Calculations on Ru(CH₂CHCHCH₂)(CO)₃ adsorbed on the Ru(0001) surface precovered with 7.5 × 10^14 CO/cm² (1.59 nm² cell) with optB88-vdW//rev-vdW-DF2 (remark: the same calculation in rev-vdW-DF2 missed its lab check on clean surfaces; a ligand is bound by another atom than usual; it binds differently on the clean surface) yield a ΔE_ads relative to the clean surface (positive = weaker adsorption) of 1.17 eV.
Calculations on SiH2Cl adsorbed on Si-terminated tetragonal MoSi2(112) precovered with 1.8 C6H6 per nm² (1.65 nm² cell) with r2SCAN+rVV10//rev-vdW-DF2 (remark: the same calculation in rev-vdW-DF2 missed its lab check on clean surfaces; an adsorbed state may be short-lived; the clean surface's cell may differ in width) yield a ΔE_ads relative to the clean surface (positive = weaker adsorption) of 0.19 eV.
Calculations on CH₂OH on (111)-oriented rhodium with a preadsorbed MeCp density of 1.9 × 10¹⁴ cm⁻² (1.57 nm² cell) with rev-vdW-DF2 (remark: this method missed its lab check on clean surfaces; the clean surface's cell may differ in width) yield a ΔE_ads relative to the clean surface (positive = weaker adsorption) of 0.13 eV.
Calculations on Ta(CH3)3Cl2 adsorbed on Al-terminated Al3Ta(110) precovered with 17.2 Al per nm² (1.4 nm² cell) with optB88-vdW//rev-vdW-DF2 (remark: the same calculation in rev-vdW-DF2 missed its lab check on clean surfaces; it binds differently on the clean surface) yield a ΔE_ads relative to the clean surface (positive = weaker adsorption) of 0.05 eV.
With optB88-vdW//rev-vdW-DF2, we obtain for IrF₆ adsorbed on the Ir(211) surface precovered with 7.3 × 10^14 CO/cm² (1.09 nm² cell) (remark: the same calculation in rev-vdW-DF2 missed its lab check on clean surfaces; an adsorbed state may be short-lived; the layer has a lower arrangement that the search missed; it binds differently on the clean surface) a ΔE_ads relative to the clean surface (positive = weaker adsorption) of 0.20 eV.
With RPBE//rev-vdW-DF2, we obtain for Co(CH₂CHCH₂)(CO)₃ adsorbed on the CH₂CHCH₂-precovered (2.6 nm⁻²), Co/Si-terminated CoSi(100) surface (1.56 nm² cell) (remark: the same calculation in rev-vdW-DF2 missed its lab check on clean surfaces; an adsorbed state may be short-lived) a ΔE_ads relative to the clean surface (positive = weaker adsorption) of 1.45 eV.
Calculations on Si2H6 adsorbed on Ni/Si-terminated NiSi(111) precovered with 1.7 CH2CHCH2 per nm² (1.16 nm² cell) with RPBE//rev-vdW-DF2 (remark: the same calculation in rev-vdW-DF2 missed its lab check on clean surfaces; an adsorbed state may be short-lived; it may split as it lands; it binds differently on the clean surface) yield a ΔE_ads relative to the clean surface (positive = weaker adsorption) of -0.12 eV.
Calculations on Si3H8 adsorbed on Si-terminated NbSi2(10-12) precovered with 13.7 Si per nm² (1.53 nm² cell) with optB88-vdW//rev-vdW-DF2 (remark: the same calculation in rev-vdW-DF2 missed its lab check on clean surfaces; an adsorbed state may be short-lived; it may split as it lands; the layer has a lower arrangement that the search missed; it binds differently on the clean surface) yield a ΔE_ads relative to the clean surface (positive = weaker adsorption) of 0.41 eV.
With RPBE//rev-vdW-DF2, we obtain for Cu(acac)2 adsorbed on Al-terminated θ-CuAl2(001) precovered with 1.6 acac per nm² (1.83 nm² cell, acac: acetylacetonate) (remark: the same calculation in rev-vdW-DF2 missed its lab check on clean surfaces; the surface itself rearranges; the layer rearranges into a higher form than its reference, and a lower one may exist; an adsorbed state may be short-lived; it may split as it lands; the clean surface was searched harder than the layer) a ΔE_ads relative to the clean surface (positive = weaker adsorption) of 1.50 eV.
Calculations on Mo(N(CH3)2)4 adsorbed on Mo(110) precovered with 9.1 CO per nm² (1.75 nm² cell) with r2SCAN+rVV10//rev-vdW-DF2 (remark: the same calculation in rev-vdW-DF2 missed its lab check on clean surfaces; an adsorbed state may be short-lived; it binds differently on the clean surface) yield a ΔE_ads relative to the clean surface (positive = weaker adsorption) of 1.40 eV.